| Compound | Symmetry | Theory | Result | expt. |
|---|---|---|---|---|
| D1a WNi$_{4}$ | - | DFT-r2SCAN | length of lattice vector a 5.684 Å; lattice constant c 3.515 Å; D$_{calc}$ 12.24 g/cm³; mean NN distance 2.509 Å; shortest Ni–neighbor distance in the first coordination shell 2.507 Å; largest Ni–ligand distance in the first coordination shell 2.549 Å | a = 5.73, c = 3.553 Å (tetragonal b.c., ordered, X-ray diffraction) |
| YPt$_{2}$Au$_{3}$ | Imm2 | DFT-r2SCAN | length of lattice vector a 5.385 Å; b lattice parameter 5.459 Å; lattice constant c 7.581 Å; D$_{calc}$ 15.95 g/cm³; mean NN distance 2.829 Å | - |